DFT results

We ran GGA-PBEsol on the (110) surface plane of ScHfCu in #107 (11.1 Å thin film) and found that its work function Φ is 3.51 eV.
When the (010) surface plane of Ni2Zr2Ge3 in #63 (8.5 Å thin film) is calculated with N12, the work function Φ is 3.91 eV.